Formula & System & Theory & Remark & Bond length Ge-Ge [Å] & Bond length Ge-O (to the adsorbate) [Å] \\
\hline
adsorbate-free Ge(100) with buckled Ge-Ge dimers in a p(2×2) arrangement & surface Ge atom (bonded to 2 Ge, and to O of the adsorbate; 0.2 Å above the adsorbate-free surface's top heavy atom) beside adsorbed atomic O, adsorbed at a surface density of 0.78 × 10¹⁴ per cm² & r2SCAN+rVV10 & a bond of the surface opens & 2.59 & 1.85 \\